First-principles data

- Hf2SnCaO6 (P4/mmm, tetragonal), at 2 GPa: PET-OMat-S (machine-learned potential) volume 13.8 Å³ per atom
- Zn3O2S (Imm2), at 3 GPa: DFT (PBE) volume 14.1 Å³ per atom
- Zr2Hf2C3N (R-3m, rhombohedral), -2.4% biaxial strain in the (0001) plane: PET-OMat-S (machine-learned potential) volume 12.2 Å³ per atom
- MnSe2 (Pa-3, cubic): MACE-MPA-0 (machine-learned potential) (remark: not the ground state) volume 18.9 Å³ per atom